At the r2SCAN ΔSCF on r2SCAN+rVV10 geometries level, a C atom (in C7H20NSi, which has no bond to the surface; bonded to 3 H and C; one of 2 alike) of reacted SiMe3(NEt2) (turned into C7H20NSi (with H from the slab, with no bond to the surface)) on SiO2 (amorphous, 4.1 surface OH per nm²) (coverage 0.69 × 10¹⁴ cm⁻²) (remark: not checked against measurements; one small patch, and a learned potential made the glass; the surface is metastable, as it has a lower form; other products may be lower) shows a core-level C 1s binding-energy shift (relative to C bonded to 3 H and C in gaseous SiMe3(NEt2)) of 0.84 eV, an initial-state part of the C 1s shift (relative to C bonded to 3 H and C in gaseous SiMe3(NEt2)) of 1.34 eV and a final-state (screening) part of the C 1s shift (relative to C bonded to 3 H and C in gaseous SiMe3(NEt2)) of -0.50 eV.
According to r2SCAN ΔSCF on r2SCAN+rVV10 geometries, a C atom (in C3H8N; bonded to 3 H and N) of the adsorbed product of the step Hf(NEtMe)4 → Hf(NEtMe)3* + NEtMe* on pristine (0001) facet of β-phase Si3N4 (coverage 0.67 × 10¹⁴ cm⁻²) (remark: not checked against measurements; the surface is metastable, as it has a lower form; the product may have lower forms) has a ΔBE(C 1s) relative to C bonded to 3 H and 1 N in Hf(NEtMe)4(g) of -0.31 eV, a C 1s binding energy shift excluding final-state screening, with respect to C bonded to 3 H and N in gas-phase TEMAHf of 0.63 eV and a C 1s BE shift due to core-hole screening, relative to C coordinated by 3 H and N in gas-phase TEMAH of -0.94 eV.
At the r2SCAN ΔSCF on r2SCAN+rVV10 geometries level, a C atom (in C8H25N4Sn; bonded to 3 H and N; one of 8 alike) of reacted Sn(NMe2)4 (turned into C8H25N4Sn (with H from the slab, on Hf and O)) on amorphous HfO2 with 6.7 OH per nm² (coverage 0.84 per nm²) (remark: not checked against measurements; one small patch, and a learned potential made the glass; other products may be lower) shows a C 1s core-level shift relative to C bonded to 3 H and N in gas-phase Sn(NMe2)4 of -0.58 eV, an initial-state contribution to the C 1s core-level shift relative to C bonded to 3 H and N in gas-phase Sn(NMe2)4 of 0.25 eV and a final-state (screening) part of the C 1s shift (relative to C bonded to 3 H and N in gaseous Sn(NMe2)4) of -0.83 eV.
According to RPBE ΔSCF on r2SCAN+rVV10 geometries, a C atom (bonded to 3 H and Al; one of 2 alike) of intact adsorbed AlMe2(OiPr) on bare TiN (100) substrate (coverage 0.86 × 10¹⁴ cm⁻²) (remark: not checked against measurements; the hole is probably overscreened in this small cell) has a C 1s XPS chemical shift from C bound to 3 H and one Al in gas-phase (CH3)2AlOCH(CH3)2, with the work function of the surface before adsorption added of -2.42 eV.
At the PBEsol ΔSCF on r2SCAN+rVV10 geometries level, a C atom (bonded to 2 H, C and I) of intact adsorbed EtI on (2×2)-O/Ru(0001) (0.25 ML, hcp hollow) (coverage 0.99 × 10¹⁴ cm⁻²) (remark: not checked against measurements) shows a core-level C 1s binding-energy shift (relative to C bonded to 2 H, C and I in gaseous EtI, after adding the adsorbate-free surface's work function) of -1.86 eV.
At the HSE06 ΔSCF on r2SCAN+rVV10 geometries level, a C atom (in C3H9Si; bonded to 3 H and Si; one of 3 alike) of the adsorbed product of the step Si-H* + SiMe3(NMe2) → Si-SiMe3* + HNMe2 on Si(111) surface with each outermost Si atom capped by one H atom (coverage 0.87 × 10¹⁴ cm⁻²) (remark: not checked against measurements; the product may have lower forms) shows a C 1s core-level shift (CLS) from the C site with 3 H and one Si as nearest neighbors in an isolated DMATMS molecule of -0.99 eV.
At the RPBE ΔSCF on r2SCAN+rVV10 geometries level, a C atom (bonded to 2 H, C and Ru, and to Mo of the surface) of intact adsorbed RuCpEt(CO)2 on bare Mo(110) (coverage 0.89 per nm²) (remark: not checked against measurements) shows a core-level C 1s binding-energy shift (relative to C bonded to 2 H, C and Ru in gaseous RuCpEt(CO)2, after adding the adsorbate-free surface's work function) of -0.88 eV.
According to r2SCAN ΔSCF on r2SCAN+rVV10 geometries, a C atom (bonded to 3 H and B; C-B 1.62 Å; one of 2 alike) of intact adsorbed BMe3 on Al2O3 (amorphous, 7.2 surface OH per nm²) (coverage 0.90 × 10¹⁴ cm⁻²) (remark: not checked against measurements; one small patch, and a learned potential made the glass; the surface is metastable, as it has a lower form) has a core-level C 1s binding-energy shift (relative to C bonded to 3 H and B in gaseous BMe3) of -1.64 eV, an initial-state part of the C 1s shift (relative to C bonded to 3 H and B in gaseous BMe3) of -0.53 eV and a final-state (screening) part of the C 1s shift (relative to C bonded to 3 H and B in gaseous BMe3) of -1.11 eV.
At the RPBE ΔSCF on r2SCAN+rVV10 geometries level, a C atom (bonded to 3 H and C) of intact adsorbed BuSH on pristine copper (111) substrate (coverage 1.14 × 10¹⁴ cm⁻²) (remark: not checked against measurements; the hole is probably overscreened in this small cell) shows a core-level C 1s binding-energy shift (relative to C bonded to 3 H and C in gaseous BuSH, after adding the adsorbate-free surface's work function) of -1.12 eV.
At the RPBE ΔSCF on r2SCAN+rVV10 geometries level, a C atom (in C3H9Pt; bonded to 3 H and Pt) of reacted Pt(MeCp)Me3 (split into C3H9Pt (on Si and Ti) and C6H7 (on Ti)) on bare (001) surface of C54-TiSi2 (coverage 0.64 × 10¹⁴ cm⁻²) (remark: not checked against measurements; the thin slab distorts; the surface is metastable, as it has a lower form; other products may be lower) shows a C 1s binding energy shift relative to C bonded to 3 H and Pt in gas-phase MeCpPtMe3, with the work function of the adsorbate-free surface added of -1.84 eV.
According to r2SCAN ΔSCF on r2SCAN+rVV10 geometries, a C atom (in C4H12NSi; bonded to 3 H and Si; one of 2 alike) of reacted SiMe3(NMe2) (split into C4H12NSi (on Al and N) and CH3 (on Al)) on bare AlN (10-10) substrate (coverage 1.08 × 10¹⁴ cm⁻²) (remark: not checked against measurements; other products may be lower) has a C 1s core-level shift (CLS) from the C site with 3 H and one Si as nearest neighbors in an isolated DMATMS molecule of -0.45 eV, a C 1s XPS binding energy shift due to initial-state effects, relative to C attached to 3 H and Si in N-(trimethylsilyl)dimethylamine (TMSDMA) vapor of 0.77 eV and a ΔBE_FS(C 1s) (final-state term, vs C bonded to 3 H and Si in gas-phase Me3SiNMe2) of -1.22 eV.
At the r2SCAN ΔSCF on r2SCAN+rVV10 geometries level, a C atom (bonded to H and 2 C, and to Ir of the surface; one of 4 alike) of intact adsorbed aniline on Ir(111) surface with a 1/4 ML (2×2) oxygen overlayer in fcc hollow sites (coverage 0.98 × 10¹⁴ cm⁻²) (remark: not checked against measurements; a bond of the surface opens) shows a work-function-corrected C 1s binding-energy shift (φ of the adsorbate-free surface added) relative to C bonded to H and 2 C in the free aniline molecule, with bonds of 1.39 and 1.40 Å to heavy atoms of 0.16 eV, an initial-state part of the C 1s shift (relative to C bonded to H and 2 C in gaseous aniline, 1.39 and 1.40 Å from its heavy neighbours, after adding the adsorbate-free surface's work function) of 2.75 eV and a final-state (screening) part of the C 1s shift (relative to C bonded to H and 2 C in gaseous aniline, 1.39 and 1.40 Å from its heavy neighbours, after adding the adsorbate-free surface's work function) of -2.59 eV.
According to RPBE ΔSCF on r2SCAN+rVV10 geometries, a C atom (bonded to 2 H, N and C; one of 2 alike) of intact adsorbed SiH3(NEt2) on bare NiAl (110) substrate (coverage 1.08 × 10¹⁴ cm⁻²) (remark: not checked against measurements; the hole is probably overscreened in this small cell) has a core-level C 1s binding-energy shift (relative to C bonded to 2 H, N and C in gaseous SiH3(NEt2), after adding the adsorbate-free surface's work function) of -0.84 eV.
According to r2SCAN ΔSCF on r2SCAN+rVV10 geometries, a C atom (bonded to 3 H and N; one of 4 alike) of intact adsorbed Hf(NEtMe)4 on bare CoSi2(111) slab whose topmost trilayer is Si–Co–Si (coverage 0.91 × 10¹⁴ cm⁻²) (remark: not checked against measurements) has a core-level C 1s binding-energy shift (relative to C bonded to 3 H and N in gaseous Hf(NEtMe)4, after adding the adsorbate-free surface's work function) of -0.08 eV, an initial-state part of the C 1s shift (relative to C bonded to 3 H and N in gaseous Hf(NEtMe)4, after adding the adsorbate-free surface's work function) of 1.94 eV and a final-state (screening) part of the C 1s shift (relative to C bonded to 3 H and N in gaseous Hf(NEtMe)4, after adding the adsorbate-free surface's work function) of -2.02 eV.
According to r2SCAN ΔSCF on r2SCAN+rVV10 geometries, a C atom (bonded to H and 2 C, and to Zn of the surface) of intact adsorbed MgCp2 on pristine surface of amorphous InGaZnO4 (coverage 0.86 × 10¹⁴ cm⁻²) (remark: not checked against measurements; one small patch, and a learned potential made the glass; partly dissociated, with a bond stretched by over 18%; at best metastable, as a reacted form is lower) has a shift in carbon 1s binding energy from that of carbon bonded to H, 2 C and Mg in gaseous bis(cyclopentadienyl)magnesium of -0.10 eV, an initial-state part of the C 1s shift (relative to C bonded to H, 2 C and Mg in gaseous MgCp2) of 1.16 eV and a final-state (screening) part of the C 1s shift (relative to C bonded to H, 2 C and Mg in gaseous MgCp2) of -1.26 eV.
According to HSE06 ΔSCF on r2SCAN geometries, the H–N complex (H_{i}–N_{i}) in 4H-silicon carbide (4H polytype, charge 0, on the C site with 4 Si at 1.88 to 1.90 Å, atom: C with 1 H at 1.09 Å, 1 N at 1.41 Å and 2 Si at 1.81 Å, 1.1 Å from the defect) (remark: such values missed their lab check; it made C-H's shift too negative) has a C 1s binding energy shift with respect to the corresponding site in the pristine bulk of 0.67 eV and a ΔEB(C 1s) relative to the perfect-crystal C site average of 0.65 eV.